## reaction Cu(hfac)(vtms)* → Cu(vtms)* + hfac* on Al-terminated θ-CuAl2(001) precovered with 13.7 H per nm², 1.83 nm² cell, hfac: hexafluoroacetylacetonate, vtms: vinyltrimethylsilane, SiC5H12
RPBE//rev-vdW-DF2 results
remark: the surface itself rearranges; the layer rearranges into a higher form than its reference, and a lower one may exist; it may split as it lands; may include a further rebuilding of the surface; the top lies below the separated reactants or products
activation energy from the adsorbed reactant: -0.02 eV

## In at the Σ3 (112)[1-10] symmetric tilt grain boundary in fcc Rh, one solute atom per 0.71 nm²
DFT (r2SCAN) results
remark: only its sign was checked against measurements
change in ideal work of separation per segregant atom, Rice-Wang thermodynamic model, segregant remaining at its as-fractured site (negative if embrittling): -0.56 eV
work of separation with solute minus that without, per area (solute not moved to another surface site after cleavage): -0.13 J/m2

## Mo at the grain boundary of a Σ3 (112)[1$\bar{1}$0] symmetric tilt bicrystal of fcc Cu, substituting for Cu, 3.19 solute atoms per nm²
DFT (r2SCAN) results
min. Mo-Cu interatomic distance, d$_{min}$: 2.53 Å
Q$_{Bader}$ of solute Mo: 0.56 e
expansion normal to the boundary relative to the clean boundary: 0.09 Å

## gaseous MoO(NH2)3Cl
ωB97X-D3(BJ) results
electric dipole moment: 2.70 D

## C vacancy with added 4 H near the interface of SiO2 on the polar faces of 4H-SiC, 3.8 Å into the 4H-SiC from interface 1, the Si face, (0001), of 4H-SiC against SiO2
DFT (r2SCAN) results
remark: one site in one model; not checked against measurements
total binding energy with respect to 4 isolated H atoms (positive = stable), with the charge state held at +2: 8.18 eV
total binding energy with respect to 4 isolated H atoms (positive = stable), with the charge state held at +1: 8.12 eV
total binding energy with respect to 4 isolated H atoms (positive = stable), with the charge state held at 0: 10.12 eV
binding energy (positive if bound) relative to 4 free H atoms (Fermi level at the VBM of 4H-SiC): 8.18 eV
binding energy (positive if bound) relative to 4 free H atoms (Fermi level at mid-gap of 4H-SiC): 10.11 eV
binding energy (positive if bound) relative to 4 free H atoms (Fermi level at the CBM of 4H-SiC): 9.21 eV

## Si dangling bond (backed by two Si and one O) with added Cl near the interface of SiO2 on Si0.75Ge0.25(001) strained to Si, 0.8 Å into the Si0.75Ge0.25 from interface 2
hybrid DFT (HSE06) results
remark: one site in one model; shallow levels aren't counted; a lower structure may be missing
lowest-energy charge state over the entire Si$_{0.75}$Ge$_{0.25}$ bandgap: 0.00 e

## Ge(111), with one H on each top Ge atom, etch step (*Ge)SiI3 + H2O(g) → *GeH + SiI3(OH)(g) (H2O breaking the last Si-Ge back bond), 1.25 nm² cell
rev-vdW-DF2//r2SCAN+rVV10 results
remark: not checked against measurements
binding energy of the reactant to the surface (negative if bound): -0.21 eV
reaction energy from separated reactants to separated products: -0.08 eV
reaction energy from separated reactants to adsorbed products: -0.51 eV
E$_{des}$ of the gaseous product: 0.43 eV

## rutile SnO2 in P42/mnm, S on O's site, neutral, 1e20 defects/cm³
r2SCAN + T-matrix and Boltzmann transport results
remark: this method missed its lab check
κ$_{lat}$ perpendicular to c at 300 K: 31.1 W/(m·K)
lattice thermal conductivity along the c axis at 300 K: 46.1 W/(m·K)

## C on O's site with added F near the interface of amorphous HfO2 on amorphous InGaZnO4, 0.9 Å into the amorphous InGaZnO4 from interface 1
DFT (r2SCAN) results
remark: one site in one model; shallow levels aren't counted; includes a wider rearrangement of the stack
charge state stable throughout the band gap of amorphous InGaZnO$_4$: 5 e

## theta-Al2O3 in C2/m, Hf migration by the vacancy mechanism, path: the lowest for long-range travel along one line, on Al's site, paired with a vacancy of Al, charge -2
DFT (PBEsol) results
remark: not checked against measurements
diffusion energy barrier: 2.24 eV

## wurtzite AlN in P63mc, Li on Al's site next to Sc on Al's site, charge -1, spin 1/2, about Cs symmetry
PBEsol on HSE06 geometries results
net spin magnetization summed over all Al sites: 0.02 electrons
net spin magnetization summed over all Li sites: 0.02 electrons
net spin magnetization summed over all N sites: 0.95 electrons
net spin magnetization summed over all Sc sites: 0.00 electrons

## a shorted capacitor of polar (Pca21) Hf0.5Zr0.5O2 (001) between RuAl(110) electrodes, 8 cation planes thick, ordered alloy, CsCl-type RuAl strained to fit the film, abrupt single-domain model, polarization counted from cubic fluorite, with 1 O added for each outermost cation at its top interface, polarized away from the top interface
LDA on r2SCAN+rVV10 geometries results
remark: not checked against measurements; an electrode reconstructed
out-of-plane electric field E$_z$ inside the film (negative if antiparallel to P): 0.4 MV/cm

## ferroelectric orthorhombic hafnia, O-site N neighboring O-site C (N$_\text{O}$–C$_\text{O}$), in its lowest form at each charge
hybrid DFT (HSE06) results
remark: its two charges lie on unlike sites or axes; not checked against measurements
(+3/+1) charge transition level above the VBM at -1.5% hydrostatic volume change: 2.881 eV
(+3/+1) charge transition level above the VBM at +1.5% hydrostatic volume change: 2.929 eV
ε(+3/+1) − E$_{VBM}$ at -2% biaxial (001) strain: 3.102 eV
ε(+3/+1) − E$_{VBM}$ at +2% biaxial (001) strain: 2.708 eV
thermodynamic transition level ε(+3/+1) relative to the valence band maximum, uniaxial stress along [100] giving -1% strain: 2.928 eV
thermodynamic transition level ε(+3/+1) relative to the valence band maximum, uniaxial stress along [100] giving +1% strain: 2.877 eV

## Si2Cl6 adsorbed on Si/Ti-terminated C54-TiSi2(131) (axes a < b < c)
rev-vdW-DF2 results
adsorption zero-point energy difference, adsorbed minus free state: 0.01 eV
net charge of the adsorbed species by Bader analysis: -0.17 e
ΔΦ upon adsorption (1 adsorbate per 1.11 nm²): -0.54 eV
upper end of the adsorbate's harmonic vibrational spectrum: 586 cm-1

## (CH$_3$)$_3$CN dissociation step Mo((CH$_3$)$_3$CN)2(N(CH$_3$)$_2$)2* → Mo((CH$_3$)$_3$CN)(N(CH$_3$)$_2$)2* + (CH$_3$)$_3$CN* on Mo(321), CH$_3$ precoverage 5.4 nm⁻², 1.67 nm² cell
harmonic transition-state theory on RPBE//rev-vdW-DF2 results
remark: the barrier may be far too high, as the path may not begin at the reactant's lowest pose; the layer rearranges into a higher form than its reference, and a lower one may exist; the search may have missed a lower arrangement of the layer; no saddle was found on the path; may be too fast, as any rise to the separated fragments isn't counted
log₁₀ of the reaction probability per gas-surface collision at 300 °C, without blocking by the layer: -56.2

## amorphous multicomponent oxide with In, Ga and Zn cations in a mole ratio of 3:1:2, O atom (bonded to 1 In, 1 Ga and 2 Zn; 3.87 Å from the defect) at interstitial H (charge -1; as H on metal; nearest metals Ga at 1.7 Å, In at 1.9 Å, In at 2.3 Å, Zn at 3.2 Å and Ga at 3.5 Å)
HSE06 on r2SCAN geometries results
remark: such values missed their lab check; a learned potential made the glass; usually not the lowest form at this charge
nuclear quadrupole coupling constant C_Q of ¹⁷O: 2.20 MHz

## BN in the cubic F-43m structure with 1.56% of the N atoms replaced by Si (1.3×10²¹ cm⁻³), periodic array of neutral dopants, at the undoped r2SCAN lattice, site symmetry 3m, no spin-orbit coupling
LAK on r2SCAN geometries results
remark: not checked against measurements; another form is close in energy, and other methods may prefer it
calculated mean energy of the lowest minority-spin Si p level in the gap (above the valence band edge): 1.72 eV
calculated bottom of the lowest minority-spin Si p level in the gap (above the valence band edge): 1.54 eV
calculated top of the lowest minority-spin Si p level in the gap (above the valence band edge): 1.94 eV
filling of the lowest minority-spin Si p level in the gap: 100 %
share on Si of the lowest minority-spin Si p level in the gap: 27 %

## zinc(II) oxide (ZnO), Zn-site Sn neighboring Zn-site Al (Sn$_\text{Zn}$–Al$_\text{Zn}$), charge +1, Cs symmetry, local vibrational mode: the 7th highest of 7, in a phonon gap
DFT (r2SCAN) results
remark: the structure may be metastable in r2SCAN
fraction of the mode's kinetic energy localized on the defect's Al atom: 0.26
mode kinetic energy fraction on O at 1.79 Å from the defect's Al: 0.18
mode kinetic energy fraction on O at 1.76 Å from the defect's Al: 0.09
fraction of the mode's kinetic energy on a nearby Zn atom: 0.06
kinetic energy distribution (KED) fraction for the more strongly contributing of 2 O atoms located 1.78 Å from the defect Al: 0.05
fractional contribution to the mode's kinetic energy from the smaller contributor of 2 oxygen atoms 1.78 Å from the defect's aluminum: 0.04

## 4H-silicon carbide in P6$_3$mc, hexagonal, F at an interstitial site neighboring Si-site Sc (F$_\text{i}$–Sc$_\text{Si}$), 4H polytype, charge -1, spin 1/2, on the quasi-cubic site of Si, about C1 symmetry, nucleus: Sc with 1 F at 2.11 Å and 4 C at 2.11 to 2.26 Å, part of the defect, 2.26 Å from the atom with the most spin
r2SCAN on HSE06 geometries results
remark: not checked against measurements; this charge is never the stable one
scandium-45 quadrupole coupling constant (QCC): 17.5 MHz

## IrSi in Pnma, interstitial I, most stable site, I taken from HI with release of H2
r2SCAN+rVV10 on rescaled r2SCAN geometries results
remark: not checked against measurements; the lowest interstitial has a host atom off its site, which may take a high barrier to reach; the small cell strains the interstitial, raising its energy
solution energy without ZPE correction: 5.75 eV
impurity solution energy after r2SCAN zero-point correction: 5.78 eV

## F⁻-induced Si–C bond scission in Si(OH)$_3$–CH$_3$ (low-k SiCOH cluster model) in aqueous solution, 2 further explicit waters, etchant at 1 mol/L, associative path
ωB97M-V/SMD//B3LYP-D4 results
remark: this method missed its lab check
electronic part (gas phase) of the Gibbs activation barrier at 25 °C: -6.3 kJ/mol
implicit-solvent correction to the activation free energy at 25 °C: 100.5 kJ/mol
zero-point component ΔE$_{ZPE}$ of the Gibbs activation energy at 25 °C: -0.2 kJ/mol
thermal enthalpy contribution to the Gibbs free energy of activation at 25 °C: -1.5 kJ/mol
entropic contribution (−TΔS‡) to the Gibbs free energy of activation at 25 °C: 52.2 kJ/mol

## β-Si3N4(0001) with 6.0 NH2 and 6.0 NH per nm², band of the wag of NH2 bonded to Hf and Si (one mode per cell) at the reacting site before the step N-Hf(NH2)(NMe2)2* + NH3 → N-Hf(NH2)2(NMe2)* + HNMe2 (earlier: Hf(NMe2)4 binds at N-H and loses NMe2 as HNMe2, then NH3 replaces the grafted group's NMe2 with NH2, releasing HNMe2), 1.5 nm² cell
r2SCAN+rVV10 results
portion of the band attributable to the stated motion: 74 %

## IGZO (InGaZnO$_4$), recoiling O atom, layered, Ga/Zn-ordered structure, axes b < a < c, bonded to 3 In and 1 Zn, 182-atom cell at 0 K, kicked along [-0.12 -1 0.98], 48° from pointing at a bonded neighbour, on a line that passes 0.6 Å from the Ga atom 4.5 Å ahead
r2SCAN molecular dynamics results
highest kinetic energy reached by any atom except the primary knock-on atom after a recoil of 11.9 eV: 1.6 eV
highest kinetic energy reached by any atom except the primary knock-on atom after a recoil of 14.3 eV: 1.8 eV
highest kinetic energy reached by any atom except the primary knock-on atom after a recoil of 17.2 eV: 1.8 eV

## added Mn atom in a-SiCN:H (H content 39 at.%), charge +1, Fermi level at mid-gap, mean over cells' lowest sites
DFT (r2SCAN) results
remark: not checked against measurements; the glass is a bond-switching model
formation energy in the Mn-rich limit (bulk Mn reference): 2.12 eV
dissolution energy with respect to a free Mn atom: -1.10 eV

## zirconium disilicide (ZrSi$_2$) in Cmcm, orthorhombic, dissolved W, rich limits set by the pure elements or spontaneous vacancies, ignoring other compounds
optB86b-vdW on r2SCAN geometries results
remark: the same calculation in r2SCAN missed its lab check; this route is in doubt
equilibrium activation energy for diffusion by the Zr vacancy mechanism, relative to its most stable site (Zr-rich limit): 9.17 eV
activation energy for Zr-vacancy-mediated diffusion at equilibrium under Si-rich conditions, referenced to the most stable site: 5.77 eV

## amorphous multicomponent oxide with In, Ga and Zn cations in a mole ratio of 2:3:1, O atom (neighbours Ga at 1.85 Å (which has 4 O), Ga at 1.91 Å (4 O), In at 2.29 Å (5 O); 1.82 Å from the defect) at an O vacancy (charge +2; the missing O was bonded to 1 In, 2 Ga and 1 Zn; nearest metals Ga at 1.9 Å, Ga at 2.2 Å, Zn at 2.3 Å, In at 2.7 Å and Ga at 3.0 Å)
r2SCAN with half a core hole results
remark: such values missed their lab check; a learned potential made the glass
oxygen K-edge absorption threshold shift ΔE relative to the same atom in the absence of the defect: -0.09 eV
O K-edge XAS centroid shift vs. the same atom in the defect-free structure: -0.14 eV

## InGaAs$_2$ (indium gallium arsenide), recoiling In atom, CuAu-ordered zinc blende structure, bonded to 4 As, 144-atom cell at 0 K, kicked about 3° off [100], 56° from pointing at a bonded neighbour, on a line that passes 1.9 Å from the As atom 4.5 Å ahead
r2SCAN molecular dynamics results
remark: not checked against measurements
displacement threshold energy E$_d$ for creating a stable defect of any kind: 18.0 eV
displacement threshold energy E$_d$ for creating a Frenkel pair of any atom: 18.0 eV

## ZrO2 in Pca21, polar orthorhombic structure, axes b < c < a, in tension along [001], other stresses relaxed
DFT (r2SCAN) results
shortest Zr–O bond length at peak stress among bonds present in the unstrained crystal: 2.02 Å
longest Zr-O distance at maximum stress among pairs that are neighbours in the undeformed lattice: 2.37 Å
smallest oxygen–oxygen separation at maximum stress between atoms that were neighbours at zero strain: 2.76 Å
length of the longest original O–O bond at the stress maximum: 2.76 Å

## gallium antimonide (GaSb), Sb-on-Ga antisite defect (Sb$_\text{Ga}$), net spin 0 μB at charge +2 and 1 μB at charge +1
HISS results
remark: such values missed their lab check
spectral width of the emission at T = 0 K (e⁻ capture, initial q = +2): 0.09 eV
emission bandwidth at 0 K for hole capture by a center of charge +1: 0.09 eV

## orthorhombic Hf$_{0.5}$Zr$_{0.5}$O$_2$ sandwiched between W(001) electrodes, O atom (bonded to 2 Hf at 2.12 to 2.26 Å and 2 Zr at 2.17 to 2.23 Å; 3.6 Å from the defect's centre; 4.1 Å into the orthorhombic Hf0.5Zr0.5O2 from the electrode's outer plane that the polarization points towards) at interstitial H (1.4 Å outside the electrode's outer plane that the polarization points towards) in a stack
LAK ΔSCF on r2SCAN geometries results
remark: atoms' shifts narrowly missed their lab check; one small model of the interface
E$_B$(O 1s, with defect) − E$_B$(O 1s, same atom without defect): 0.07 eV

## amorphous gallium zinc oxide with an atomic Ga:Zn ratio of 5:1, Ga atom (bonded to 5 O; to 4 O without the defect; 2.81 Å from the defect) at interstitial H (charge +1; as a hydroxyl; nearest metals Ga at 2.3 Å, Ga at 2.8 Å, Ga at 2.9 Å, Zn at 2.9 Å and Ga at 3.1 Å)
LAK on r2SCAN geometries results
remark: such values missed their lab check; a learned potential made the glass
nuclear quadrupole coupling constant C_Q of ⁷¹Ga: -34.5 MHz

## Zn$_4$SeS$_3$ in P$\bar{4}$3m, cubic, O at an interstitial site (O$_\text{i}$), an ordered alloy
DFT (r2SCAN) results
net atomic charge of O from Bader analysis, defect charge state +1: -1.21 e
net atomic charge of O from Bader analysis, defect charge state 0: -1.20 e
net atomic charge of O from Bader analysis, defect charge state -2: -1.29 e